PBE+D3(BJ) gives ordered In0.75Ga0.25Se0.5S0.5 (R3m) (-1% biaxial strain in the (0001) plane) a cell volume per atom of 26.1 Å³/atom.